First-principles data

We ran r2SCAN+rVV10 on BaZnSe2 (P42/m) and found that its valence-band separation E_v1 − E_v2 is 0.54 eV.